| Formula | Symmetry | Case | Method | Remark | Result |
|---|---|---|---|---|---|
| SrSbS2I | P21/m | (110) surface, 4.2 Å film | HISS | - | electron affinity 3.39 eV |
| Mo3ReS4Se4 | Pmm2, No. 25 | - | HSE06+D3(BJ) | - | density of states within about 0.4 eV of the Fermi level 0.176 states/eV per atom |
| LiCuAl2Se4 (lithium copper aluminum selenide) | I-42m, No. 121 | - | DFT (PBEsol) | - | elastic constant C44 28.63 GPa; Poisson's ratio (Hill average) 0.321; longitudinal speed of sound in a polycrystal 4.560 km/s; transverse speed of sound in a polycrystal 2.343 km/s; elastic Debye temperature 279.8 K |
| Pb3CdSSe3(010) surface | Cm, No. 8 | 4.2 Å film | DFT-LDA | - | ionization potential 5.03 eV |
| HfCuGe2 (hafnium copper germanide) | P4/nmm, No. 129 | (100) surface plane, 9.4 Å film | vdW-DF3-opt1 | - | density of states within about 0.2 eV of the Fermi level 0.530 states/eV per atom |
| nickel carbide | R-3c, No. 167 | oxygen-on-carbon substitution (O(C)), 1 in 8 | DFT-LDA | doubtful: it includes the strain energy of another functional's geometry | substitution energy -1.16 eV |
| Y2Sc2AlN5 (yttrium scandium aluminum nitride) | C2/m, No. 12 | (100) surface plane, 18.8 Å film | r²SCAN+SOC | - | electron affinity 2.68 eV |
| Pt7Cu intermetallic | Fm-3m, No. 225 | cobalt-on-copper substitution (Co(Cu)), 1 in 4 | DFT (PBEsol) | - | spin polarisation near the Fermi level -10.38 % |
| NbRuRhAl intermetallic | - | (110) surface slab, about 8 Å thick, with Ga for the outermost Al | DFT-LDA | - | work function 4.62 eV |
| LaPd6Te2 | I4mm | - | BEEF-vdW | - | density of states within about 0.2 eV of the Fermi level 0.489 states/eV per atom |
| Ag3Cu4 intermetallic | Fmmm, No. 69 | - | MACE-MPA-0 (machine-learned potential) | - | volume 14.6 Å³/atom |
| In4SeS3 | - | sheet | rSCAN | doubtful | ionization potential 6.50 eV |